* Pt2Al3 (P-3m1), r2SCAN structure: r2SCAN + SOC Sharvin conductance per unit area through the (0001) plane 0.297 ×10¹⁵ S/m², Sharvin conductance per unit area through the (10-10) plane 0.471 ×10¹⁵ S/m², Sharvin conductance per unit area through the (11-20) plane 0.478 ×10¹⁵ S/m², Sharvin conductance per unit area through the (10-11) plane 0.422 ×10¹⁵ S/m²
* zirconium tin silicide (Zr<sub>5</sub>Sn<sub>3</sub>Si) (P6<sub>3</sub>/mcm, #193), DFT-r2SCAN optimised crystal structure: DFT (r2SCAN) Sharvin conductance per unit area through the (0001) plane 0.422 ×10¹⁵ S/m², Sharvin conductance per unit area through the (10-10) plane 0.235 ×10¹⁵ S/m², Sharvin conductance per unit area through the (11-20) plane 0.241 ×10¹⁵ S/m², Sharvin conductance per unit area through the (10-11) plane 0.379 ×10¹⁵ S/m²
* SrAuCd intermetallic (Pnma, #62), geometry optimized at the r²SCAN level, axis convention b < a < c: LAK Sharvin conductance per unit area through the (001) plane 0.351 ×10¹⁵ S/m², Sharvin conductance per unit area through the (100) plane 0.343 ×10¹⁵ S/m², Sharvin conductance per unit area through the (010) plane 0.433 ×10¹⁵ S/m², Sharvin conductance per unit area through the (110) plane 0.446 ×10¹⁵ S/m², Sharvin conductance per unit area through the (101) plane 0.348 ×10¹⁵ S/m², Sharvin conductance per unit area through the (011) plane 0.433 ×10¹⁵ S/m²
* yttrium cobalt boride (YCo<sub>2</sub>B<sub>2</sub>) (I4/mmm, #139): hybrid DFT (HSE06) (remark: not checked against measurements) Sharvin conductance per unit area through the (001) plane 0.631 ×10¹⁵ S/m², Sharvin conductance per unit area through the (100) plane 0.399 ×10¹⁵ S/m², Sharvin conductance per unit area through the (110) plane 0.456 ×10¹⁵ S/m², Sharvin conductance per unit area through the (101) plane 0.451 ×10¹⁵ S/m², Sharvin conductance per unit area through the (111) plane 0.463 ×10¹⁵ S/m², average Sharvin conductance per unit area over all plane orientations 0.494 ×10¹⁵ S/m²
* copper tin telluride (Cu<sub>2</sub>SnTe<sub>3</sub>) (Imm2, #44), r2SCAN-relaxed structure, a < c < b: LAK (remark: without dispersion, so weakly bound layers or chains may lie too far apart; its Fermi surface is small, so slight doping could change this greatly; it has a gap, or nearly one, in some functional, so may be no metal) Sharvin conductance per unit area through the (001) plane 0.0159 ×10¹⁵ S/m², Sharvin conductance per unit area through the (100) plane 0.0201 ×10¹⁵ S/m², Sharvin conductance per unit area through the (010) plane 0.0114 ×10¹⁵ S/m², Sharvin conductance per unit area through the (110) plane 0.0195 ×10¹⁵ S/m², Sharvin conductance per unit area through the (101) plane 0.0196 ×10¹⁵ S/m², Sharvin conductance per unit area through the (011) plane 0.0157 ×10¹⁵ S/m²
* Ba<sub>5</sub>Al<sub>5</sub>Pb intermetallic (P-6m2, #187), DFT-r2SCAN optimised crystal structure: DFT (r2SCAN) Sharvin conductance per unit area through the (0001) plane 0.126 ×10¹⁵ S/m², Sharvin conductance per unit area through the (10-10) plane 0.153 ×10¹⁵ S/m², Sharvin conductance per unit area through the (11-20) plane 0.161 ×10¹⁵ S/m², Sharvin conductance per unit area through the (10-11) plane 0.163 ×10¹⁵ S/m²
* LiPd intermetallic (P-6m2, #187): DFT-PBEsol (remark: not checked against measurements) Sharvin conductance per unit area through the (0001) plane 0.272 ×10¹⁵ S/m², Sharvin conductance per unit area through the (10-10) plane 0.847 ×10¹⁵ S/m², Sharvin conductance per unit area through the (11-20) plane 0.889 ×10¹⁵ S/m², Sharvin conductance per unit area through the (10-11) plane 0.760 ×10¹⁵ S/m², average Sharvin conductance per unit area over all plane orientations 0.729 ×10¹⁵ S/m²
* L12 ScIr3 (Pm-3m): LAK (remark: not checked against measurements) Sharvin conductance per unit area through the (001) plane 1.19 ×10¹⁵ S/m², Sharvin conductance per unit area through the (110) plane 1.18 ×10¹⁵ S/m², Sharvin conductance per unit area through the (111) plane 1.17 ×10¹⁵ S/m², average Sharvin conductance per unit area over all plane orientations 1.18 ×10¹⁵ S/m²
* HfCuSiAs (P4/nmm, #129), DFT-r2SCAN optimised crystal structure: hybrid DFT (HSE06) Sharvin conductance per unit area through the (001) plane 0.121 ×10¹⁵ S/m², Sharvin conductance per unit area through the (100) plane 0.303 ×10¹⁵ S/m², Sharvin conductance per unit area through the (110) plane 0.266 ×10¹⁵ S/m², Sharvin conductance per unit area through the (101) plane 0.288 ×10¹⁵ S/m², Sharvin conductance per unit area through the (111) plane 0.259 ×10¹⁵ S/m²
* barium aluminum germanide (Ba<sub>7</sub>Al<sub>4</sub>Ge<sub>9</sub>) (Fmm2, #42), crystal structure from r2SCAN, cell edges c, a, b in order of increasing length: DFT-PBEsol Sharvin conductance per unit area through the (111) plane 0.150 ×10¹⁵ S/m²
* 1T-TiTe<sub>2</sub>, DFT-r2SCAN optimised crystal structure: hybrid DFT (HSE06) (remark: without dispersion, so weakly bound layers or chains may lie too far apart; the lattice has imaginary phonons at 295 K in one or more functionals) Sharvin conductance per unit area through the (0001) plane 0.0506 ×10¹⁵ S/m², Sharvin conductance per unit area through the (10-10) plane 0.182 ×10¹⁵ S/m², Sharvin conductance per unit area through the (11-20) plane 0.185 ×10¹⁵ S/m², Sharvin conductance per unit area through the (10-11) plane 0.168 ×10¹⁵ S/m²
* C11b WSi<sub>2</sub>: DFT-PBEsol (remark: not checked against measurements) Sharvin conductance per unit area through the (001) plane 0.155 ×10¹⁵ S/m², Sharvin conductance per unit area through the (100) plane 0.139 ×10¹⁵ S/m², Sharvin conductance per unit area through the (110) plane 0.141 ×10¹⁵ S/m², Sharvin conductance per unit area through the (101) plane 0.160 ×10¹⁵ S/m², Sharvin conductance per unit area through the (111) plane 0.152 ×10¹⁵ S/m², average Sharvin conductance per unit area over all plane orientations 0.161 ×10¹⁵ S/m²